DFT results

At the GGA-PBEsol level, a (11-20) slab of NiAgCu4Al2 (R3m, #160) (slab thickness = 8.3 Å) (remark: doubtful) shows a density of states within about 0.2 eV of the Fermi level of 0.403 states/eV per atom.